Computed values

## Y2Hf2O7 (space group C2/m), (010) surface, 9.4 Å film
HSE03 results
conduction band minimum below the vacuum level: 1.86 eV

## Cd₅SSe₂Te₂(11-20) (space group R3m, no. 160), 6.7 Å thick film
PBEsol results
conduction band minimum below the vacuum level: 4.16 eV

## ferroelectric LN(11-20) (space group R3c, no. 161), 10.3 Å thick film
r2SCAN results
conduction band minimum below the vacuum level: 3.65 eV
experiment: LiNbO3 (R3c): electron affinity 1.5 eV

## Ge₅Si₂C₃(11-20) (space group R3m, no. 160), 6.9 Å thick film
PBE results
conduction band minimum below the vacuum level: 4.32 eV

## MgZn₃O₄(100) (space group Imm2, no. 44), 5.2 Å thick film
PBEsol results
conduction band minimum below the vacuum level: 4.05 eV

## SnGeSSe(11-20) (space group R3m, no. 160), 4.0 Å thick film
LDA results
conduction band minimum below the vacuum level: 4.01 eV

## BaMg2Sb2 (space group P-3m1), (10-11) surface, 14.9 Å film
PBE results
conduction band minimum below the vacuum level: 3.80 eV

## Sr₂MgWO₆ (strontium magnesium tungstate) (space group I4/m, no. 87), (100) surface plane, 8.3 Å thick film
LDA results
conduction band minimum below the vacuum level: 3.69 eV

## TaNbP₂(010) (space group Pc, no. 7), 14.1 Å thick film
PBE results
conduction band minimum below the vacuum level: 4.08 eV

## InGa₂AlSb₄(11-20) (space group P3m1, no. 156), 6.6 Å thick film
LDA results
conduction band minimum below the vacuum level: 4.62 eV

## Na₂HgO₂(110) (space group I4/mmm, no. 139), 9.8 Å thick film
r2SCAN results
conduction band minimum below the vacuum level: 2.82 eV

## Ge₂Sb₂Te₅ (GST-225) (space group P-1, no. 2), (110) surface plane, 10.1 Å thick film
LAK results
conduction band minimum below the vacuum level: 4.41 eV